According to r2SCAN meta-GGA, MgFe<sub>4</sub>P<sub>12</sub> (space group Im-3) has a spectral reflectance R(λ) at 450 nm of 47 %, a spectral reflectance R(λ) at 550 nm of 43 %, a spectral reflectance R(λ) at 633 nm of 41 % and a spectral reflectance R(λ) at 650 nm of 41 %.